Simulation summary

PBEsol gives MgAgSr$_2$ (P2$_1$/m) a bulk modulus B$_0$ of 24 GPa. r2SCAN predicts that Y$_2$S$_3$ (P-3m1) has a bulk modulus B$_0$ of 72 GPa.